First-principles data

Ga₂InAsNSb (space group P1, #1) by SevenNet-l3i5 (machine-learned potential) => bulk elastic modulus 49 GPa
TaSnS3Se (space group P3m1) by LDA => formation enthalpy -0.62 eV atom⁻¹
Ag₅CuHf₆ (space group Cmm2, #35) by r2SCAN => mean atomic volume 18.9 A^3/atom
Ta₂ZnN₄ (space group Fd3̄m, #227) by rev-vdW-DF2+U => calculated smallest direct gap 0.269 eV
Mg2CdZnO4 (space group I-42m) by rev-vdW-DF2 => formation enthalpy -2.09 eV atom⁻¹
SnTi₂SSe₅ (space group P3m1, #156) by HSE06+D3(BJ) => formation enthalpy -1.01 eV atom⁻¹
Hf3S5Te (space group P31m) by rVV10 => mean atomic volume 24.8 A^3/atom
AlZn₃ (space group Pm3̄m, #221) by HSE12s => calculated band gap 0.00 eV
La₂S₂HF (space group P6̄m2, #187) by HSE06 => calculated band gap 2.91 eV
BiNiLa (space group F4̄3m, #216) by PBEsol (remark: doubtful) => ε(0) 26.5
ordered In₀.₇₅Ga₀.₂₅P₀.₅Sb₀.₅ (space group C2, #5), +1% (100) biaxial strain by evGW@r2SCAN => calculated smallest direct gap 0.830 eV
InSbS3 (space group C2/m) by DD-RSH-CAM => calculated smallest direct gap 2.014 eV